Simulation summary

When dissolved Ni in ScAl in Pm-3m (rich limits set by the pure elements or spontaneous vacancies, ignoring other compounds) is calculated with PBEsol on r2SCAN geometries (remark: the same calculation in r2SCAN missed its lab check; this route is in doubt), the equilibrium activation energy for diffusion by the Al vacancy mechanism, relative to its most stable site (Sc-rich limit) is 2.72 eV and the Al-rich equilibrium activation enthalpy of diffusion via V_Al, with its most stable site as the zero of energy is 4.53 eV.
When Ta dissolved in RhAl in Pm-3m (rich limits set by the pure elements or spontaneous vacancies, ignoring other compounds) is calculated with optB86b-vdW on r2SCAN geometries (remark: the same calculation in r2SCAN missed its lab check; may not be converged with the cell's size; this route is in doubt), the equilibrium activation energy for diffusion by the Al vacancy mechanism, relative to its most stable site (Rh-rich limit) is 3.05 eV and the Al-rich equilibrium activation enthalpy of diffusion via V_Al, with its most stable site as the zero of energy is 4.89 eV.
When Sb dissolved in NiAl in Pm-3m (rich limits set by the pure elements or spontaneous vacancies, ignoring other compounds) is calculated with PBEsol on r2SCAN geometries (remark: the same calculation in r2SCAN missed its lab check; this route is in doubt), the equilibrium activation energy for diffusion by the Al vacancy mechanism, relative to its most stable site (Ni-rich limit) is 2.49 eV and the Al-rich equilibrium activation enthalpy of diffusion via V_Al, with its most stable site as the zero of energy is 3.61 eV.
When V dissolved in AuAl2 in Fm-3m (rich limits set by the pure elements or spontaneous vacancies, ignoring other compounds) is calculated with r2SCAN meta-GGA (remark: this method missed its lab check), the equilibrium activation energy for diffusion by the Al vacancy mechanism, relative to its most stable site (Au-rich limit) is 2.01 eV and the Al-rich equilibrium activation enthalpy of diffusion via V_Al, with its most stable site as the zero of energy is 2.74 eV.